Computed values

Formula  Case  Theory  Remark  Bond length N-C [Å]  Bond length N-Si [Å]  Hydrogen-bond length from H to its acceptor (accepted from O) [Å]  Height above the adsorbate-free surface's top heavy atom [Å]
α-cristobalite SiO2(101) with 4.9 single silanols per nm²  N atom (in C4H12NOSi; bonded to 2 C and Si; accepting an H bond from O) of the adsorbed product of the step O-SiH2(NEt2)* + N2O → O-SiH(NEt2)(OH)* + N2 (earlier: SiH2(NEt2)2 binds at O-H and loses NEt2 as HNEt2), coverage 0.61 per nm²  r2SCAN+rVV10  the product may have lower forms  1.48  1.72  2.11  1.8